DFT results

Compound; Case; Theory; Remark; Result
C interstitial near the SiO2/4H-SiC(1-100) interface; 1.1 Å into the amorphous SiO2 from interface 1, bonded to 1 C + 1 O at charge +2, bonded to 1 O + 2 Si at charge -2; DFT-HSE06; "one site in one model; includes a wider rearrangement of the stack; this method missed its lab check"; "vertical transition level for charge 0 to -1 above the VBM of 4H-SiC 3.50 eV; ionic relaxation energy in charge state -1 after a vertical transition from charge state 0 0.95 eV; vertical transition level for charge -1 to 0 above the VBM of 4H-SiC 1.58 eV; ionic relaxation energy in charge state 0 after a vertical transition from charge state -1 0.96 eV; total mass-weighted displacement, 0/-1 1.3 amu^½ Å"
near-interface O vacancy in Al2O3/4H-SiC(0001); 4H-SiC(000-1)/a-Al2O3, C face, interface 2, 5.3 Å into a-Al2O3, site coordinated by 3 Al; DFT-HSE06; "one site in one model; a metastable level; a lower structure may be missing; this method missed its lab check; includes rebonding"; "vertical transition level for charge +1 to +2 above the VBM of 4H-SiC 0.05 eV; ionic relaxation energy in charge state +2 after a vertical transition from charge state +1 2.62 eV; total mass-weighted displacement, +2/+1 10.2 amu^½ Å"